compound	case	method	remark	result
polar orthorhombic (Pca21) ZrO$_2$ with Dy on 6.25% of the cation sites and compensating vacancies on 1.56% of the O sites	no applied stress, Zr$_{30}$Dy$_2$O$_{63}$ quasirandom supercell (one configuration), homogeneous reversal via polar-spacer layer interchange	HSE06 on r²SCAN+rVV10 geometries	4f levels left out	computed band gap (at the transition state) 5.1 eV
wurtzite Al0.67Sc0.33N with Y on 16.7% of the cation sites	stress-free, one quasi-random Al24Sc16Y8N48 cell, uniform polarization reversal through the layered hexagonal structure	HSE06 on r²SCAN+rVV10 geometries	-	computed band gap (at the transition state) 2.1 eV
wurtzite Al0.75Sc0.25N with Hf on 12.5% of the cation sites and compensating vacancies on 4.17% of the cation sites	stress-free, one quasi-random Al28Sc12Hf6N48 cell	HSE06 on r²SCAN+rVV10 geometries	this method missed its lab check	computed band gap (counting any defect levels) 3.8 eV
perovskite LaAlO3	(110) film at 0% biaxial strain, space group R-3c	DD-PBE0 on r²SCAN+rVV10 geometries	not checked against measurements; its symmetry isn't settled	computed band gap 5.7 eV